Computed values

Task: estimate the rev-vdW-DF2 result for the reaction ZrCl2* → ZrCl* + Cl* on Si-terminated ZrSi2(021) (axes c < a < b) (remark: the barrier may be too low, as DFT didn't follow the whole path).
Answer: breaking Zr-Cl bond distance at the TS 3.57 Å, absolute value of the transition-state imaginary frequency, frozen slab 43 cm^-1, Bader charge on the adsorbate in the transition state (net) 0.16 e and ZPE correction to the forward barrier -0.01 eV